monoclinic ZnGaInO4 (P2/m, no. 10), N_{O}–Si_{Ga} pair, alloy with ordered site occupancy; HSE06 hybrid DFT; binding energy of the complex (Fermi level in the middle of the gap, energy released on pairing): 0.02 eV; binding energy of the complex (Fermi level at the conduction band minimum, energy released on pairing): 0.64 eV; binding energy of the complex (neutral pair from neutral constituents, energy released on pairing): 1.50 eV
monoclinic ZrHfO4 (Pc, no. 7), La_{Hf}–Y_{Hf} pair, alloy with ordered site occupancy; r2SCAN meta-GGA (remark: the host may rearrange around La_Hf–Y_Hf(+2); the host may rearrange around La_Hf(+1); the host may rearrange around Y_Hf(+1)); binding energy of the complex ((La_{Hf}–Y_{Hf})^{2+} from La_{Hf}^{1+} + Y_{Hf}^{1+}, energy released on pairing): 0.25 eV
α-quartz SiO2, B_{Si}–Zr_{Si} pair; HSE06 hybrid DFT; binding energy of the complex ((B_{Si}–Zr_{Si})^{0} from B_{Si}^{0} + Zr_{Si}^{0}, energy released on pairing): 0.48 eV; binding energy of the complex ((B_{Si}–Zr_{Si})^{1-} from B_{Si}^{1-} + Zr_{Si}^{0}, energy released on pairing): 0.31 eV
diamond cubic Si (Fd-3m), Ge on Si's site next to interstitial Ni; HSE06 hybrid DFT (remark: Ge_Si–Ni_i(+1) is lower with its parts further apart); binding energy of the complex (Fermi level at the valence band maximum, energy released on pairing): -0.07 eV
argutite (GeO2), Al_{Ge}–Al_{Ge} pair; r2SCAN meta-GGA; binding energy of the complex ((Al_{Ge}–Al_{Ge})^{2-} from Al_{Ge}^{1-} + Al_{Ge}^{1-}, energy released on pairing): -0.38 eV
o-HfO2 (Pca21, no. 29), Al_{Hf}–H_{i} pair; HSE06 hybrid DFT; binding energy of the complex ((Al_{Hf}–H_{i})^{1+} from Al_{Hf}^{0} + H_{i}^{1+}, energy released on pairing): 0.30 eV; binding energy of the complex ((Al_{Hf}–H_{i})^{0} from Al_{Hf}^{1-} + H_{i}^{1+}, energy released on pairing): 0.83 eV; binding energy of the complex ((Al_{Hf}–H_{i})^{2-} from Al_{Hf}^{1-} + H_{i}^{1-}, energy released on pairing): -0.02 eV
monoclinic Ga2O3, Ca_{Ga}–Zr_{Ga} pair; HSE06 hybrid DFT; binding energy of the complex ((Ca_{Ga}–Zr_{Ga})^{1+} from Ca_{Ga}^{0} + Zr_{Ga}^{1+}, energy released on pairing): 0.27 eV; binding energy of the complex ((Ca_{Ga}–Zr_{Ga})^{0} from Ca_{Ga}^{1-} + Zr_{Ga}^{1+}, energy released on pairing): 0.55 eV
ZB GaAs, Te_{As}–H_{i} pair; HSE06 hybrid DFT; binding energy of the complex ((Te_{As}–H_{i})^{2+} from Te_{As}^{1+} + H_{i}^{1+}, energy released on pairing): -0.39 eV; binding energy of the complex ((Te_{As}–H_{i})^{0} from Te_{As}^{1+} + H_{i}^{1-}, energy released on pairing): 0.78 eV
h-BN (P63/mmc), C on B's site next to interstitial H; r2SCAN meta-GGA; binding energy of the complex ((C_{B}–H_{i})^{2+} from C_{B}^{1+} + H_{i}^{1+}, energy released on pairing): -0.80 eV; binding energy of the complex ((C_{B}–H_{i})^{0} from C_{B}^{1+} + H_{i}^{1-}, energy released on pairing): 2.52 eV
wurtzite AlN (P63mc, no. 186), Ga_{Al}–H_{i} pair; HSE06 hybrid DFT; binding energy of the complex (Fermi level at the valence band maximum, energy released on pairing): 0.00 eV; binding energy of the complex (Fermi level in the middle of the gap, energy released on pairing): 0.00 eV; binding energy of the complex (Fermi level at the conduction band minimum, energy released on pairing): 0.04 eV; binding energy of the complex (neutral pair from neutral constituents, energy released on pairing): 0.01 eV
alpha-Al2O3, H_{i}–H_{i} pair; PBE0; binding energy of the complex ((H_{i}–H_{i})^{2+} from H_{i}^{1+} + H_{i}^{1+}, energy released on pairing): 0.31 eV; binding energy of the complex ((H_{i}–H_{i})^{0} from H_{i}^{1-} + H_{i}^{1+}, energy released on pairing): 3.05 eV; binding energy of the complex ((H_{i}–H_{i})^{2-} from H_{i}^{1-} + H_{i}^{1-}, energy released on pairing): -0.25 eV
4H-SiC (P63mc), P on Si's site next to interstitial H; HSE06 hybrid DFT; binding energy of the complex ((P_{Si}–H_{i})^{2+} from P_{Si}^{1+} + H_{i}^{1+}, energy released on pairing): -0.40 eV; binding energy of the complex ((P_{Si}–H_{i})^{0} from P_{Si}^{1+} + H_{i}^{1-}, energy released on pairing): 0.45 eV
zinc-blende InP (F-43m, no. 216), Mg_{In}–Mg_{In} pair; HSE06 hybrid DFT; binding energy of the complex (Fermi level in the middle of the gap, energy released on pairing): -0.30 eV; binding energy of the complex (Fermi level at the conduction band minimum, energy released on pairing): -0.30 eV
baddeleyite (ZrO2), Mg_{Zr}–Ta_{Zr} pair; HSE06 hybrid DFT; binding energy of the complex (Fermi level in the middle of the gap, energy released on pairing): 0.51 eV; binding energy of the complex (Fermi level at the conduction band minimum, energy released on pairing): 0.11 eV; binding energy of the complex (neutral pair from neutral constituents, energy released on pairing): 3.21 eV
wurtzite ZnO, Cu_{Zn}–F_{O} pair; HSE06 hybrid DFT; binding energy of the complex (Fermi level at the valence band maximum, energy released on pairing): 0.14 eV; binding energy of the complex (Fermi level in the middle of the gap, energy released on pairing): 0.34 eV; binding energy of the complex (Fermi level at the conduction band minimum, energy released on pairing): 0.76 eV; binding energy of the complex (neutral pair from neutral constituents, energy released on pairing): 0.76 eV
wurtzite GaN (P63mc, no. 186), v_{Ga}–F_{i} pair; HSE06 hybrid DFT (remark: v_Ga–F_i(-4) may not be converged; v_Ga–F_i can rearrange into a lower defect; F_i can rearrange into a lower defect); binding energy of the complex (Fermi level at the conduction band minimum, energy released on pairing): -0.38 eV